Calculated properties

With GW (G₀W₀@r2SCAN), we obtain for Sc8S5O7 (C2) a calculated min. direct gap of 3.517 eV.
Calculations on S₄Se₃Zn₇ (R3m) with Stillinger-Weber (force field) yield a frequency of the lowest Γ-point optical mode (negative values denote imaginary frequencies) of 34.93 cm-1.
With AM05, we obtain for CsKNaAu3Bi2 (R3m) an average electron effective mass of 0.10 mₑ.
Calculations on GeNi₂Si (Pmc2₁) with r²SCAN yield an electron-phonon coupling parameter of 0.234 and an electronic mean free path ℓ at 300 K of 13.05 nm.